Computed values

* Hg-1223 (space group P4/mmm): r2SCAN+U calculated bandgap 0.8 eV
* LaMg2Sb2 (space group Cmcm): r2SCAN+rVV10 calculated bandgap 0.0 eV
* C16H16N4O (space group P-1): r2SCAN+rVV10 calculated bandgap 2.2 eV
* manaksite (KNaMnSi4O10): HSE calculated bandgap 4.2 eV
* PbYCuSe2S (space group Cmcm): HSE calculated bandgap 2.4 eV
* LiAcIrO5 (space group C2/c): HSE calculated bandgap 1.6 eV
* MgGa6Al2 (space group C2/c): HSE calculated bandgap 0.0 eV
* ZnCr2O6 (space group C2/m): HSE calculated bandgap 2.3 eV
* Li2Cd2O3 (space group C2/m): HSE calculated bandgap 1.6 eV
* La2CuInSe5 (space group Pnma): HSE calculated bandgap 1.3 eV
* LaCu3 (space group R-3m): r²SCAN calculated bandgap 0.0 eV
* TlFe(AsO4)2 (space group I-4m2): HSE calculated bandgap 3.4 eV
* Rb2LiIrF6 (space group Fm-3m): HSE calculated bandgap 4.5 eV
* ZnInF4 (space group P1): HSE calculated bandgap 3.7 eV
* Cd2P6O17 (space group P21/c): r²SCAN calculated bandgap 5.2 eV
* Ba3CaSn2O9 (space group P-3m1): HSE calculated bandgap 0.0 eV
* CuInNpSe3 (space group Cmcm): HSE calculated bandgap 0.9 eV
* Eu2TeBr2 (space group R-3m): HSE calculated bandgap 2.1 eV
* Cu2Ag2Zn3 (space group C2/m): r²SCAN calculated bandgap 0.0 eV
* La2Ni2GeAs (space group P-6m2): r²SCAN calculated bandgap 0.0 eV
* C5H4N4O (space group C2/c): HSE calculated bandgap 3.9 eV
* CuZnP2O7 (space group C2): HSE calculated bandgap 4.0 eV
* Fr2NaBi (space group P63/mmc): HSE calculated bandgap 0.3 eV
* Cs3CaHg2F9 (space group P-3m1): HSE calculated bandgap 4.0 eV
* Pd3Cu2In2 (space group C2/m): r²SCAN calculated bandgap 0.0 eV
* Cs2MgBr4 (space group I4/mmm): HSE calculated bandgap 5.0 eV
* CsFe4HC13O13 (space group Cc): r2SCAN+rVV10 calculated bandgap 1.8 eV
* AlCrWO6 (space group P-31c): HSE calculated bandgap 3.5 eV
* Ba6Bi2NSe (space group P21/c): HSE calculated bandgap 0.0 eV
* SrMg30TiO32 (space group P4/mmm): HSE calculated bandgap 1.7 eV
* KOH·4H2O (space group P21/c): HSE calculated bandgap 6.7 eV
* Ba3V2N4 (space group Imma): HSE calculated bandgap 0.0 eV